Computed values

GaAl$_{8}$ (I4/mmm, No. 139) / r2SCAN / wavelength (dip in reflectance) 740 nm / reflectance (dip in reflectance) 81 %
Ta$_{4}$NbIn (C2/m, No. 12) / r2SCAN / electrons per atom (filled shells, In 5p) 2.5 / band centre from the Fermi level (filled shells, In 5p) -3.02 eV
SrLa$_{3}$VO$_{8}$ (Cmcm, No. 63) / r2SCAN / formation energy -3.45 eV per atom
K$_{2}$As$_{2}$P (Fmmm, No. 69) / r²SCAN+rVV10 / electron density of states mass 1.3 m_e / effective density of conduction states at 300 K 3.7e+19 per cm³ / distance to the next conduction band 0.11 eV / hole mass 0.59 m_e / hole density of states mass 0.68 m_e / effective density of valence states at 300 K 1.4e+19 per cm³
CsTl$_{2}$MnBr$_{5}$ (I4/mcm, No. 140) / r²SCAN+U+rVV10 shifted to the HSE06 gap / refractive index at 589 nm (across c) 2.09 / refractive index at 589 nm (along c) 2.05
FrNiP$_{3}$O$_{9}$ (R32, No. 155) / r²SCAN+U shifted to the HSE06 gap / refractive index at long wavelengths 1.56 / electronic permittivity 2.44 / refractive index at 589 nm 1.57 / birefringence at long wavelengths 0.020 / birefringence at 589 nm 0.021 / Abbe number 73
MgZrRh$_{4}$Zn$_{2}$ (P4/mmm, No. 123) / r2SCAN / field gradient Vzz (Mg) 0.07 ×10²¹ V/m² / field gradient's asymmetry (Mg) 0.00 / quadrupole coupling size (Mg) 0.348 MHz / highest NQR line (Mg) 0.104 MHz / field gradient Vzz (Zr) 0.04 ×10²¹ V/m² / field gradient's asymmetry (Zr) 0.00
CsGeICl$_{2}$ (Cm, No. 8) / r²SCAN + spin-orbit coupling / valence spin splitting 0.00 meV / valence spin splitting coefficient α 0.26 eV Å / conduction spin splitting 0.00 meV
Zr10IrSb5 (I422) / r2SCAN / states at the Fermi level per eV per atom of its element (Zr 4d) 0.90 / states at the Fermi level per eV per atom of its element (Ir 5d) 0.78 / states at the Fermi level per eV per atom of its element (Sb 5s) 0.011 / states at the Fermi level per eV per atom of its element (Sb 5p) 0.081
CoSb$_{2}$O$_{3}$At$_{2}$ (P$\bar{1}$, No. 2) / r²SCAN+rVV10 / sizes of spin moments (with spin-orbit coupling, Co) 2.39 μB
Ti6VSn (Amm2) / r2SCAN / electrons per atom (filled shells, Ti 3d) 2.9 / band centre from the Fermi level (filled shells, Ti 3d) -1.37 eV / electrons per atom (filled shells, V 3d) 3.8 / band centre from the Fermi level (filled shells, V 3d) -1.40 eV / electrons per atom (filled shells, Sn 5s) 1.4 / band centre from the Fermi level (filled shells, Sn 5s) -8.41 eV
Rb2CeCl4F2 (C2/m) / r²SCAN+rVV10 / electron density of states mass 45 m_e / effective density of conduction states at 300 K 7.5e+21 per cm³ / distance to the next conduction band 0.15 eV / hole mass 3.0 m_e / hole density of states mass 4.4 m_e / effective density of valence states at 300 K 2.3e+20 per cm³
CaLa$_{3}$N (Pm$\bar{3}$m, No. 221) / r²SCAN+rVV10 / electrons per atom (filled shells, La 5d) 2.2 / band centre from the Fermi level (filled shells, La 5d) -1.04 eV / electrons per atom (filled shells, La 4f) 0.1 / band centre from the Fermi level (filled shells, La 4f) -1.42 eV / electrons per atom (filled shells, N 2p) 4.0 / band centre from the Fermi level (filled shells, N 2p) -2.57 eV
K$_{3}$PbIn$_{3}$Br$_{8}$ (R$\bar{3}$m, No. 166) / r²SCAN+rVV10 shifted to the HSE06 gap / refractive index at long wavelengths 1.94 / electronic permittivity 3.77 / refractive index at 589 nm 2.02 / birefringence at long wavelengths 0.009 / birefringence at 589 nm 0.011 / Abbe number 16
BaPrMn2O5 (P4/mmm) / r²SCAN+U / mean Bader charge (Ba) 1.57 e / mean Bader charge (Pr) 2.20 e / mean Bader charge (Mn) 1.57 e / mean Bader charge (O) -1.38 e
CsSn$_{2}$Br$_{5}$ (I4/mcm, No. 140) / r²SCAN+rVV10 / mean Bader charge (Cs) 0.84 e / mean Bader charge (Sn) 1.19 e / mean Bader charge (Br) -0.64 e